ordered Zr$_{3}$In$_{0.5}$Ga$_{0.5}$ (space group P4/mmm) by DFT-r2SCAN → electron occupation of the 4s subshell per gallium atom 1.1, centre of gravity of the occupied Ga 4s states with respect to the Fermi energy -6.75 eV, electron occupation of the 4p subshell per gallium atom 2.5, centre of gravity of the occupied Ga 4p states with respect to the Fermi energy -2.33 eV
YbAmO$_{4}$ (space group R$\bar{3}$m) by DFT-r2SCAN → electron occupation of the 5f subshell per americium atom 5.8, centre of gravity of the occupied Am 5f states with respect to the Fermi energy -1.81 eV, electron occupation of the 2p subshell per oxygen atom 4.7, centre of gravity of the occupied O 2p states with respect to the Fermi energy -3.06 eV
LaAsSe (space group Cmce) by r²SCAN+rVV10 → electron occupation of the 4p subshell per selenium atom 4.6, centre of gravity of the occupied Se 4p states with respect to the Fermi energy -2.28 eV
Mg$_{5}$Al (space group P$\bar{6}$2m) by DFT-r2SCAN → electron occupation of the 3p subshell per aluminum atom 3.6, centre of gravity of the occupied Al 3p states with respect to the Fermi energy -2.79 eV
Hg$_{3}$(AsO$_{4}$)$_{2}$ (space group P2$_{1}$/c) by DFT-r2SCAN → electron occupation of the 2p subshell per oxygen atom 5.0, O 2p-band center vs. VBM (occupied states) -2.65 eV
La$_{5}$GeBi$_{2}$ (space group Pbam) by r²SCAN+rVV10 → electron occupation of the 5d subshell per lanthanum atom 2.2, centre of gravity of the occupied La 5d states with respect to the Fermi energy -1.58 eV, electron occupation of the 4f subshell per lanthanum atom 0.1, centre of gravity of the occupied La 4f states with respect to the Fermi energy -1.42 eV, electron occupation of the 4s subshell per germanium atom 1.3, centre of gravity of the occupied Ge 4s states with respect to the Fermi energy -7.79 eV
La$_{2}$Ag$_{3}$ZnSn$_{4}$ (space group P$\bar{4}$m2) by DFT-r2SCAN → electron occupation of the 3d subshell per zinc atom 10, centre of gravity of the occupied Zn 3d states with respect to the Fermi energy -7.65 eV, electron occupation of the 5s subshell per tin atom 1.5, centre of gravity of the occupied Sn 5s states with respect to the Fermi energy -7.62 eV, electron occupation of the 5p subshell per tin atom 3.1, centre of gravity of the occupied Sn 5p states with respect to the Fermi energy -2.85 eV
RbAuBr$_{2}$ (space group R$\bar{3}$m) by r²SCAN+rVV10 → electron occupation of the 4p subshell per rubidium atom 6.0, Rb 4p-band center vs. VBM (occupied states) -9.54 eV, electron occupation of the 5d subshell per gold atom 9.7, Au 5d-band center vs. VBM (occupied states) -1.46 eV, electron occupation of the 4p subshell per bromine atom 5.6, Br 4p-band center vs. VBM (occupied states) -1.75 eV